First-principles data

RPBE predicts that Ga2O3 [No. 12] (β-gallia-type structure, axes b < c < a, β = 104°, in uniaxial strain normal to (010), lateral lattice held) (remark: past the first instability in r2SCAN) has a true axial stress σt under 9% tensile strain of 19.6 GPa, a true axial stress σt under 12% tensile strain of 23.3 GPa, a true axial stress σt under 15% tensile strain of 25.6 GPa, a true axial stress σt under 18% tensile strain of 26.5 GPa, a true axial stress σt under 19.6% tensile strain of 26.6 GPa and a true axial stress σt under 21% tensile strain of 26.4 GPa.
DFT-r2SCAN gives VN [Fm-3m] (in tension along [100], other stresses relaxed) (remark: in r2SCAN the structure is unstable, or nearly so, even before it's strained; run without spin, though a magnetic state lies lower at the highest stress) a true axial stress σt under 15% tensile strain of 33.2 GPa, a true axial stress σt under 17.5% tensile strain of 32.8 GPa and a true axial stress σt under 20% tensile strain of 31.8 GPa.
DFT-r2SCAN gives Ru [No. 225] (in uniaxial strain normal to (100), lateral lattice held) (remark: run without spin, though a magnetic state lies lower at the highest stress; past the first instability in r2SCAN) a true axial stress σt under 9% tensile strain of 34.9 GPa, a true axial stress σt under 12% tensile strain of 42.5 GPa, a true axial stress σt under 15% tensile strain of 48.5 GPa, a true axial stress σt under 18% tensile strain of 52.8 GPa, a true axial stress σt under 21% tensile strain of 55.5 GPa and a true axial stress σt under 24% tensile strain of 56.7 GPa.
DFT-r2SCAN gives ZnO [No. 186] (wurtzite structure, in uniaxial strain normal to (0001), lateral lattice held) a true axial stress σt under 1.2% tensile strain of 2.56 GPa, a true axial stress σt under 3% tensile strain of 6.57 GPa, a true axial stress σt under 6% tensile strain of 12.8 GPa, a true axial stress σt under 9% tensile strain of 18.5 GPa, a true axial stress σt under 12% tensile strain of 22.8 GPa and a true axial stress σt under 13.5% tensile strain of 23.7 GPa.